Relaxed structures from a DFT study of the reaction H2 → H* + H* (dissociative adsorption) on bare Ni(111)

They can include metastable forms and reference structures, such as a clean host or a free molecule. Learned potentials proposed many of the starting structures, and made any amorphous part.

A slab (H2Ni64, net moment 50.2 μB), relaxed in r2SCAN+rVV10 with the first 32 atoms held:
66
Lattice="9.8011 0 0 -4.9006 8.488 0 0 0 22.5" pbc="T T F"
Ni 0 1.415 6
Ni 2.45 1.415 6
Ni 4.901 1.415 6
Ni 7.351 1.415 6
Ni -1.225 3.537 6
Ni 1.225 3.537 6
Ni 3.675 3.537 6
Ni 6.126 3.537 6
Ni -2.45 5.659 6
Ni 0 5.659 6
Ni 2.45 5.659 6
Ni 4.901 5.659 6
Ni -3.675 7.781 6
Ni -1.225 7.781 6
Ni 1.225 7.781 6
Ni 3.675 7.781 6
Ni 1.225 0.707 8.001
Ni 3.675 0.707 8.001
Ni 6.126 0.707 8.001
Ni 8.576 0.707 8.001
Ni 0 2.829 8.001
Ni 2.45 2.829 8.001
Ni 4.901 2.829 8.001
Ni 7.351 2.829 8.001
Ni -1.225 4.951 8.001
Ni 1.225 4.951 8.001
Ni 3.675 4.951 8.001
Ni 6.126 4.951 8.001
Ni -2.45 7.073 8.001
Ni 0 7.073 8.001
Ni 2.45 7.073 8.001
Ni 4.901 7.073 8.001
Ni 2.454 0.01 10.009
Ni -1.217 2.118 9.99
Ni 1.239 2.114 10.006
Ni 3.669 2.114 10.009
Ni 6.125 2.118 9.989
Ni -2.446 4.241 9.989
Ni 0.007 4.237 9.99
Ni 2.456 4.237 9.994
Ni 4.903 4.238 9.993
Ni -3.668 6.369 9.993
Ni -1.222 6.367 9.989
Ni 1.231 6.362 9.991
Ni 3.681 6.363 9.99
Ni -4.892 8.487 9.994
Ni 0.001 8.486 9.993
Ni 2.455 8.483 9.99
Ni -0.018 1.411 11.966
Ni 4.928 1.409 11.967
Ni 7.355 1.408 11.975
Ni -1.222 3.533 11.975
Ni 6.136 3.532 11.976
Ni 1.22 3.556 11.965
Ni 3.693 3.552 11.973
Ni -2.445 5.649 11.975
Ni 0.005 5.655 11.974
Ni 2.458 5.661 11.978
Ni 4.908 5.656 11.976
Ni -3.68 7.76 11.974
Ni -1.209 7.755 11.966
Ni 1.232 7.774 11.977
Ni 3.677 7.775 11.978
Ni 2.457 1.41 12.082
H 2.214 1.04 13.598
H 2.68 1.78 13.601

A slab (H2Ni64, net moment 50.2 μB), relaxed in r2SCAN+rVV10 with the first 32 atoms held:
66
Lattice="9.8011 0 0 -4.9006 8.488 0 0 0 22.5" pbc="T T F"
Ni 0 1.415 6
Ni 2.45 1.415 6
Ni 4.901 1.415 6
Ni 7.351 1.415 6
Ni -1.225 3.537 6
Ni 1.225 3.537 6
Ni 3.675 3.537 6
Ni 6.126 3.537 6
Ni -2.45 5.659 6
Ni 0 5.659 6
Ni 2.45 5.659 6
Ni 4.901 5.659 6
Ni -3.675 7.781 6
Ni -1.225 7.781 6
Ni 1.225 7.781 6
Ni 3.675 7.781 6
Ni 1.225 0.707 8.001
Ni 3.675 0.707 8.001
Ni 6.126 0.707 8.001
Ni 8.576 0.707 8.001
Ni 0 2.829 8.001
Ni 2.45 2.829 8.001
Ni 4.901 2.829 8.001
Ni 7.351 2.829 8.001
Ni -1.225 4.951 8.001
Ni 1.225 4.951 8.001
Ni 3.675 4.951 8.001
Ni 6.126 4.951 8.001
Ni -2.45 7.073 8.001
Ni 0 7.073 8.001
Ni 2.45 7.073 8.001
Ni 4.901 7.073 8.001
Ni 0.008 -0.001 9.994
Ni 2.455 0.008 10.007
Ni -1.216 2.117 9.992
Ni 1.24 2.112 10.009
Ni 3.67 2.112 10.01
Ni 6.126 2.117 9.991
Ni -2.446 4.24 9.988
Ni 0.006 4.237 9.989
Ni 2.456 4.237 9.993
Ni 4.904 4.238 9.99
Ni -3.668 6.367 9.99
Ni -1.222 6.366 9.989
Ni 1.231 6.362 9.991
Ni 3.681 6.363 9.99
Ni 0.002 8.487 9.993
Ni 2.455 8.483 9.99
Ni -0.014 1.412 11.971
Ni 4.925 1.41 11.971
Ni 7.355 1.409 11.974
Ni -1.223 3.534 11.973
Ni 6.135 3.533 11.974
Ni 1.22 3.556 11.964
Ni 3.694 3.555 11.967
Ni -2.445 5.65 11.973
Ni 0.005 5.655 11.973
Ni 2.458 5.66 11.975
Ni 4.908 5.656 11.974
Ni -3.683 7.757 11.966
Ni -1.208 7.756 11.964
Ni 1.233 7.775 11.975
Ni 3.677 7.775 11.976
Ni 2.456 1.414 12.084
H 2.024 1.366 13.607
H 2.892 1.444 13.606

A slab (H2Ni64, net moment 49.5 μB), relaxed in r2SCAN+rVV10 with the first 32 atoms held:
66
Lattice="9.8011 0 0 -4.9006 8.488 0 0 0 22.5" pbc="T T F"
Ni 0 1.415 6
Ni 2.45 1.415 6
Ni 4.901 1.415 6
Ni 7.351 1.415 6
Ni -1.225 3.537 6
Ni 1.225 3.537 6
Ni 3.675 3.537 6
Ni 6.126 3.537 6
Ni -2.45 5.659 6
Ni 0 5.659 6
Ni 2.45 5.659 6
Ni 4.901 5.659 6
Ni -3.675 7.781 6
Ni -1.225 7.781 6
Ni 1.225 7.781 6
Ni 3.675 7.781 6
Ni 1.225 0.707 8.001
Ni 3.675 0.707 8.001
Ni 6.126 0.707 8.001
Ni 8.576 0.707 8.001
Ni 0 2.829 8.001
Ni 2.45 2.829 8.001
Ni 4.901 2.829 8.001
Ni 7.351 2.829 8.001
Ni -1.225 4.951 8.001
Ni 1.225 4.951 8.001
Ni 3.675 4.951 8.001
Ni 6.126 4.951 8.001
Ni -2.45 7.073 8.001
Ni 0 7.073 8.001
Ni 2.45 7.073 8.001
Ni 4.901 7.073 8.001
Ni 0.009 0 9.988
Ni 2.452 0.005 9.992
Ni 4.902 0.005 9.994
Ni -1.208 2.113 10.001
Ni 1.234 2.113 9.991
Ni 3.668 2.113 9.996
Ni 6.125 2.118 9.992
Ni 0.008 4.238 9.992
Ni 2.461 4.235 9.994
Ni 4.902 4.239 9.992
Ni 7.352 4.24 9.993
Ni -3.67 6.377 10.001
Ni -1.222 6.369 9.993
Ni 1.23 6.363 9.993
Ni 3.683 6.364 9.992
Ni 2.457 8.486 9.992
Ni -0.002 1.414 11.993
Ni 2.467 1.416 12.038
Ni 4.915 1.411 11.997
Ni 7.354 1.407 11.971
Ni -1.219 3.537 11.975
Ni 3.689 3.54 11.999
Ni 6.148 3.541 11.974
Ni 1.22 3.555 11.972
Ni -2.44 5.651 11.976
Ni 0.008 5.655 11.98
Ni 2.459 5.658 11.976
Ni 4.904 5.654 11.972
Ni -3.67 7.765 11.995
Ni -1.207 7.755 11.972
Ni 1.234 7.777 11.975
Ni 3.671 7.77 11.976
H 1.237 0.704 12.935
H 3.679 2.119 12.95

A slab (H2Ni64, net moment 49.5 μB), relaxed in r2SCAN+rVV10 with the first 32 atoms held:
66
Lattice="9.8011 0 0 -4.9006 8.488 0 0 0 22.5" pbc="T T F"
Ni 0 1.415 6
Ni 2.45 1.415 6
Ni 4.901 1.415 6
Ni 7.351 1.415 6
Ni -1.225 3.537 6
Ni 1.225 3.537 6
Ni 3.675 3.537 6
Ni 6.126 3.537 6
Ni -2.45 5.659 6
Ni 0 5.659 6
Ni 2.45 5.659 6
Ni 4.901 5.659 6
Ni -3.675 7.781 6
Ni -1.225 7.781 6
Ni 1.225 7.781 6
Ni 3.675 7.781 6
Ni 1.225 0.707 8.001
Ni 3.675 0.707 8.001
Ni 6.126 0.707 8.001
Ni 8.576 0.707 8.001
Ni 0 2.829 8.001
Ni 2.45 2.829 8.001
Ni 4.901 2.829 8.001
Ni 7.351 2.829 8.001
Ni -1.225 4.951 8.001
Ni 1.225 4.951 8.001
Ni 3.675 4.951 8.001
Ni 6.126 4.951 8.001
Ni -2.45 7.073 8.001
Ni 0 7.073 8.001
Ni 2.45 7.073 8.001
Ni 4.901 7.073 8.001
Ni 2.457 0 9.989
Ni 4.899 0.008 10.003
Ni -1.219 2.118 9.993
Ni 1.238 2.117 9.993
Ni 3.676 2.117 9.989
Ni 6.121 2.117 9.991
Ni 0.005 4.24 9.992
Ni 2.465 4.234 9.999
Ni 4.905 4.237 9.99
Ni 7.346 4.238 10
Ni -3.669 6.366 9.993
Ni -1.221 6.369 9.992
Ni 1.229 6.363 9.99
Ni 3.682 6.36 9.992
Ni -4.89 8.482 9.994
Ni 2.454 8.486 9.994
Ni -0.005 1.418 11.975
Ni 2.446 1.403 11.999
Ni 4.92 1.407 11.997
Ni 7.37 1.402 11.974
Ni -1.212 3.531 11.976
Ni 1.23 3.533 11.971
Ni 3.673 3.54 11.993
Ni 6.146 3.54 11.998
Ni -2.441 5.641 11.973
Ni 0.01 5.654 11.972
Ni 2.457 5.658 11.975
Ni 4.905 5.669 11.972
Ni -3.672 7.771 12.003
Ni -1.218 7.769 11.996
Ni 1.235 7.771 11.972
Ni 3.681 7.774 11.976
H 4.916 2.828 12.923
H -2.441 8.478 12.937

A slab (H2Ni64, net moment 49.5 μB), relaxed in r2SCAN+rVV10 with the first 32 atoms held:
66
Lattice="9.8011 0 0 -4.9006 8.488 0 0 0 22.5" pbc="T T F"
Ni 0 1.415 6
Ni 2.45 1.415 6
Ni 4.901 1.415 6
Ni 7.351 1.415 6
Ni -1.225 3.537 6
Ni 1.225 3.537 6
Ni 3.675 3.537 6
Ni 6.126 3.537 6
Ni -2.45 5.659 6
Ni 0 5.659 6
Ni 2.45 5.659 6
Ni 4.901 5.659 6
Ni -3.675 7.781 6
Ni -1.225 7.781 6
Ni 1.225 7.781 6
Ni 3.675 7.781 6
Ni 1.225 0.707 8.001
Ni 3.675 0.707 8.001
Ni 6.126 0.707 8.001
Ni 8.576 0.707 8.001
Ni 0 2.829 8.001
Ni 2.45 2.829 8.001
Ni 4.901 2.829 8.001
Ni 7.351 2.829 8.001
Ni -1.225 4.951 8.001
Ni 1.225 4.951 8.001
Ni 3.675 4.951 8.001
Ni 6.126 4.951 8.001
Ni -2.45 7.073 8.001
Ni 0 7.073 8.001
Ni 2.45 7.073 8.001
Ni 4.901 7.073 8.001
Ni 2.454 0.004 9.991
Ni 4.897 0.002 9.997
Ni -1.215 2.117 9.993
Ni 1.242 2.112 9.999
Ni 3.674 2.116 9.991
Ni 6.122 2.115 9.992
Ni -2.448 4.242 9.995
Ni 0.009 4.238 9.993
Ni 2.46 4.237 9.991
Ni 4.902 4.238 9.991
Ni -3.67 6.368 9.992
Ni -1.221 6.372 9.992
Ni 1.229 6.363 9.992
Ni 3.681 6.363 9.99
Ni -4.89 8.483 9.991
Ni 2.454 8.486 9.992
Ni -0.005 1.415 11.972
Ni 4.926 1.42 11.999
Ni 7.36 1.407 11.974
Ni -1.216 3.531 11.98
Ni 1.223 3.542 11.972
Ni 3.685 3.544 11.993
Ni 6.148 3.541 11.974
Ni -2.443 5.637 11.974
Ni 0.01 5.654 11.974
Ni 2.458 5.659 11.974
Ni 4.903 5.658 11.967
Ni -3.677 7.769 11.993
Ni -1.217 7.755 11.998
Ni 1.232 7.776 11.971
Ni 3.679 7.775 11.974
Ni 2.468 1.405 12.053
H 3.677 2.158 12.937
H -2.481 8.47 12.937

A slab (H2Ni64, net moment 49.5 μB), relaxed in r2SCAN+rVV10 with the first 32 atoms held:
66
Lattice="9.8011 0 0 -4.9006 8.488 0 0 0 22.5" pbc="T T F"
Ni 0 1.415 6
Ni 2.45 1.415 6
Ni 4.901 1.415 6
Ni 7.351 1.415 6
Ni -1.225 3.537 6
Ni 1.225 3.537 6
Ni 3.675 3.537 6
Ni 6.126 3.537 6
Ni -2.45 5.659 6
Ni 0 5.659 6
Ni 2.45 5.659 6
Ni 4.901 5.659 6
Ni -3.675 7.781 6
Ni -1.225 7.781 6
Ni 1.225 7.781 6
Ni 3.675 7.781 6
Ni 1.225 0.707 8.001
Ni 3.675 0.707 8.001
Ni 6.126 0.707 8.001
Ni 8.576 0.707 8.001
Ni 0 2.829 8.001
Ni 2.45 2.829 8.001
Ni 4.901 2.829 8.001
Ni 7.351 2.829 8.001
Ni -1.225 4.951 8.001
Ni 1.225 4.951 8.001
Ni 3.675 4.951 8.001
Ni 6.126 4.951 8.001
Ni -2.45 7.073 8.001
Ni 0 7.073 8.001
Ni 2.45 7.073 8.001
Ni 4.901 7.073 8.001
Ni 0.005 0.002 9.993
Ni 2.454 0.002 9.993
Ni -1.213 2.117 9.995
Ni 1.229 2.132 9.997
Ni 3.672 2.117 9.994
Ni 6.131 2.118 9.994
Ni -2.44 4.24 9.993
Ni 0.012 4.24 9.992
Ni 2.447 4.24 9.992
Ni 4.901 4.24 9.994
Ni -3.671 6.367 9.994
Ni -1.209 6.355 10.001
Ni 1.23 6.358 9.989
Ni 3.669 6.356 10.001
Ni 0.004 8.482 9.993
Ni 2.456 8.482 9.992
Ni 0.004 1.401 12
Ni 2.461 1.402 11.998
Ni 4.909 1.407 11.976
Ni 7.357 1.407 11.977
Ni -1.242 3.532 11.973
Ni 1.234 3.521 12.038
Ni 3.708 3.532 11.973
Ni 6.133 3.53 11.981
Ni -2.447 5.652 11.976
Ni 0 5.66 11.993
Ni 2.467 5.661 11.995
Ni 4.912 5.652 11.977
Ni -3.669 7.759 11.975
Ni -1.217 7.78 11.971
Ni 1.232 7.79 11.977
Ni 3.681 7.78 11.972
H 1.234 4.942 12.935
H 1.231 2.12 12.95
